optB86b-vdW on r2SCAN geometries run on ZrB2 in P6/mmm, solute Ag atoms, chemical-potential range limited by precipitation of the pure elements or by vacancies forming spontaneously, without other compounds as competing phases (remark: not checked against measurements; may not be converged with the cell's size; this route is in doubt) finished: activation energy for interstitial diffusion at equilibrium under Zr-rich conditions, referenced to the most stable site = 9.40 eV, activation energy for interstitial diffusion at equilibrium under B-rich conditions, referenced to the most stable site = 10.64 eV
transition-state theory on r2SCAN+rVV10 run on amorphous Y2Si2O7, reaction Si-O + NH3 → Si-NH2 + H-O of one molecule with one Si-O bond, at one 1.64 Å bond picked as typical, with the attacked Si bonded to 4 O, and the leaving O to 2 Si and 1 Y at angles of 101° and 121° to the bond (remark: not checked against measurements; a learned potential made the glass; other bonds change too; may be several orders of magnitude too high; the search is unsure in glasses with a metal; the highest of 2 saddles; rough, as the saddle's unstable mode wasn't resolved; no tunnelling or back reaction) finished: log10 of the rate constant in s⁻¹ from the pre-reaction complex at 25 °C = 9.7
r2SCAN run on Ni at the Σ5 (310)[001] symmetric tilt grain boundary in fcc Al, one solute atom per 1.01 nm² (remark: only its sign was checked against measurements; may depend on the cell's size) finished: change in ideal work of separation per segregant atom, Rice-Wang thermodynamic model, segregant remaining at its as-fractured site (negative if embrittling) = 0.82 eV, change in ideal work of separation per area, solute remaining where cleavage leaves it = 0.13 J/m²
G0W0@ωB97X-D3(BJ)//ωB97X-D3(BJ) run on gaseous CrO2Cl(NH2), name: amidochlorodioxochromium (remark: not checked against measurements) finished: binding energy of occupied level 1, counted from the highest, with levels of like energy grouped = 10.9 eV, binding energy of occupied level 2, counted from the highest, with levels of like energy grouped = 11.4 eV, binding energy of occupied level 3, counted from the highest, with levels of like energy grouped = 12.2 eV, binding energy of occupied level 4, counted from the highest, with levels of like energy grouped = 12.2 eV, binding energy of occupied level 5, counted from the highest, with levels of like energy grouped = 13.0 eV, binding energy of occupied level 6, counted from the highest, with levels of like energy grouped = 13.7 eV
PBEsol on HSE06 geometries run on 4H-SiC, boron at the carbon position neighboring sulfur at the carbon position, 4H, charge state 0, spin 1/2, hk configuration on the C sublattice, near-C1 symmetry (remark: probably depends on the cell's size) finished: total spin-up minus spin-down population of the B atoms = 0.00 electrons, total spin-up minus spin-down population of the C atoms = 0.28 electrons, total spin-up minus spin-down population of the S atoms = 0.02 electrons, total spin-up minus spin-down population of the Si atoms = 0.69 electrons
r2SCAN+rVV10 on rev-vdW-DF2 geometries run on bare (10-10) surface of AlN, ordered monolayer of the thiol C6H5F9S (R-SH → RS* + H*, R = 1H,1H,2H,2H-perfluorohexyl, H* on a surface anion), packing density 2.16 molecules/nm², 1 per supercell (remark: not checked against measurements) finished: reaction energy per molecule relative to the uncoated surface and gas-phase molecules (negative = favorable) = -3.77 eV
ωB97M-V/SMD//B3LYP-D4 with no outer waters run on aqueous [La(C6H5O7)(OH)(H2O)5]⁻, square antiprismatic, singlet, ligand bound by 2 carboxyl O, protonated at alcohol O; ligand, in any protonation state: citrate finished: La–O(carboxyl) Wiberg bond index = 0.31, Wiberg index for the lanthanum–hydroxide bond = 0.51, lowest La–O(H2O) WBI = 0.18, maximum lanthanum–water bond order (Wiberg) = 0.27
TASK on r2SCAN geometries run on MgZnO2 (Pmc21) with 12.5% of the Zn sites occupied by Sb (2.6×10²¹ cm⁻³), ordered alloy, periodic neutral dopants, undoped r2SCAN lattice parameters, site sym. m, w/o SOC (remark: not checked against measurements; the host is distorted throughout the cell; another form is close in energy, and other methods may prefer it) finished: mean energy of the majority-spin Sb p level in the conduction band (above the valence band edge) = 5.43 eV, bottom of the majority-spin Sb p level in the conduction band (above the valence band edge) = 4.67 eV, top of the majority-spin Sb p level in the conduction band (above the valence band edge) = 6.92 eV, filling of the majority-spin Sb p level in the conduction band = 0.0 %, share on Sb of the majority-spin Sb p level in the conduction band = 45 %
r2SCAN run on amorphous In-Zn oxide (In:Zn = 1:5), O atom (bonded to 2 In and 2 Zn; 3.12 Å from the defect) at an O vacancy holding one H (charge +1; as H on metal; the missing O was bonded to 2 In and 1 Zn; nearest metals Zn at 2.0 Å, In at 2.1 Å, In at 2.5 Å, Zn at 2.8 Å and Zn at 3.2 Å) (remark: such values missed their lab check; a learned potential made the glass) finished: oxygen-17 quadrupolar coupling C_Q = -2.42 MHz, asymmetry parameter of the nuclear quadrupole interaction = 0.89
r2SCAN run on amorphous In-Ga-Zn-O (In:Ga:Zn = 2:1:2), O atom (bonded to 1 In and 2 Ga; 3.82 Å from the defect) at interstitial H (charge +1; as a hydroxyl; nearest metals Ga at 2.5 Å, Ga at 2.5 Å, Zn at 2.6 Å, In at 2.7 Å and In at 2.7 Å) (remark: not checked against measurements; a learned potential made the glass; includes a lasting rearrangement of the glass; without the cell's charged background, about 0.2 eV higher per unit of positive charge; with the core hole its sign may differ) finished: O 1s binding energy shift in the initial-state approximation, relative to the O mean in the pristine film = 0.41 eV, initial-state ΔBE(O 1s) vs. the same atom without the defect = 0.17 eV
r2SCAN molecular dynamics run on AlF3, struck Al lattice atom, α-AlF3, 6 F neighbours, 176-atom supercell at 0 K, PKA direction [1 -0.14 -0.86 -0.18], 22° from the closest bond direction, impact parameter 0.5 Å with the F atom 4.1 Å ahead (remark: not checked against measurements; from the kinematics of one head-on collision with a free atom) finished: lowest H ion impact energy that can deliver the threshold recoil for any residual damage = 387 eV, lowest He ion impact energy that can deliver the threshold recoil for any residual damage = 120 eV, lowest B ion impact energy that can deliver the threshold recoil for any residual damage = 65.9 eV, lowest F ion impact energy that can deliver the threshold recoil for any residual damage = 55.5 eV, lowest Ar ion impact energy that can deliver the threshold recoil for any residual damage = 55.9 eV, lowest As ion impact energy that can deliver the threshold recoil for any residual damage = 69.1 eV
r2SCAN+rVV10 run on Q³ α-cristobalite SiO2(101) surface (4.9 SiOH nm⁻²), band of the O-H stretch of hydrogen-bonded OH bonded to Si (mixed with the O-H stretch of hydrogen-bonded OH bonded to Hf and Si; one mode per cell) at the reacting site after the step O-HfI3* + H2O → O-HfI2(OH)* + HI (earlier: HfI4 binds at O-H and loses I as HI), A_cell = 1.6 nm² (remark: such values missed their lab check in r2SCAN+rVV10; the product may have lower forms) finished: harmonic vibrational frequency = 3477 cm^-1, harmonic frequency of the deuterated isotopologue (D replacing H) = 2538 cm^-1